Computed values

An In atom (neighbours O at 2.05, 2.13, 2.13, 2.15 and 2.20 Å; nearest metal Zn at 2.92 Å; 4.19 Å from the defect) at an O vacancy (charge +1; the missing O was bonded to 2 In, 1 Ga and 1 Zn; nearest metals Ga at 2.1 Å, In at 2.1 Å, Zn at 2.6 Å, In at 2.6 Å and Zn at 3.5 Å) in InGaZnO<sub>4</sub> (amorphous, low density, 4.75 g/cm³) was studied in r2SCAN meta-GGA (remark: a learned potential made the glass; this form is never the stable one in HSE06), where its s-orbital spin population in the atom's PAW sphere equals 0.003 electrons, its p-projected spin density integrated over the atomic PAW sphere equals 0.000 electrons and its l = 2 spin population in the atom's PAW augmentation sphere equals 0.000 electrons.